DFT results

H₃PO₄-promoted aqueous hydrolysis of the Si-Si bond of Si(SiH₃)(OH)₂-SiH₃ (Si cluster model), with 3 extra water molecules treated explicitly, 1 mol L⁻¹ etchant, direct pathway involving no adduct | r²SCAN-D4/SMD//B3LYP-D4 (remark: this method missed its lab check) | Gibbs energy of the reactant complex relative to the separated reactants (25 °C): 8.4 kJ/mol | Gibbs energy of the first transition state relative to the separated reactants (Si-O forms, Si-Si breaks and H transfer, 25 °C): 87.4 kJ/mol | Gibbs energy of the intermediate relative to the separated reactants (with the bond broken and a new group on the center, 25 °C): 73.3 kJ/mol | Gibbs energy of the second transition state relative to the separated reactants (3 H transfers, 25 °C): 69.8 kJ/mol | Gibbs energy of the product complex relative to the separated reactants (25 °C): -96.4 kJ/mol
the aqueous oxidation of the Ge-Ge bond of GeH(GeH3)F-GeH3 (a cluster model of germanium) by H2O2, 3 further explicit waters, etchant at 1 mol/L, multistep oxidation | LC-ωPBE-D3(BJ)/SMD//B3LYP-D4 (remark: this method missed its lab check) | Gibbs energy of the reactant complex relative to the separated reactants (25 °C): 28.3 kJ/mol | Gibbs energy of the intermediate relative to the separated reactants (adduct, 25 °C): 71.2 kJ/mol | Gibbs energy of the second transition state relative to the separated reactants (2 Ge-O bonds form, Ge-Ge breaks and O-O breaks, 25 °C): 154.2 kJ/mol | Gibbs energy of the product complex relative to the separated reactants (25 °C): -349.4 kJ/mol
breaking of the B-N bond in a cluster model of SiBN, B(OH)₂-NHSiH₃, on reaction with HF₂⁻ in the aqueous phase, 3 additional explicit water molecules, 1 M etchant, associative mechanism | PBE0-D3(BJ)/SMD//B3LYP-D4 (remark: this method missed its lab check) | Gibbs energy of the reactant complex relative to the separated reactants (25 °C): 18.7 kJ/mol | Gibbs energy of the first transition state relative to the separated reactants (B-F forms and H transfer, 25 °C): 71.9 kJ/mol | Gibbs energy of the first intermediate relative to the separated reactants (adduct, 25 °C): 41.9 kJ/mol | Gibbs energy of the second transition state relative to the separated reactants (2 H transfers, 25 °C): 56.6 kJ/mol | Gibbs energy of the second intermediate relative to the separated reactants (adduct, 25 °C): 8.1 kJ/mol | Gibbs energy of the third transition state relative to the separated reactants (B-N breaks, 25 °C): 29.9 kJ/mol
HF-induced splitting of SiH(GeH₃)F-GeH₃ (SiGe model cluster) at its Si–Ge bond under aqueous conditions, 3 additional explicit water molecules, 1 M etchant, associative mechanism | LC-ωPBE-D3(BJ)/SMD//B3LYP-D4 (remark: this method missed its lab check) | Gibbs energy of the reactant complex relative to the separated reactants (25 °C): 28.5 kJ/mol | Gibbs energy of the first transition state relative to the separated reactants (Si-F forms and H transfer, 25 °C): 27.7 kJ/mol | Gibbs energy of the first intermediate relative to the separated reactants (adduct, 25 °C): 24.8 kJ/mol | Gibbs energy of the second transition state relative to the separated reactants (Si-Ge breaks, 25 °C): 89.4 kJ/mol | Gibbs energy of the second intermediate relative to the separated reactants (with the bond broken and a new group on the center, 25 °C): 72.5 kJ/mol | Gibbs energy of the third transition state relative to the separated reactants (H transfer, 25 °C): 99.9 kJ/mol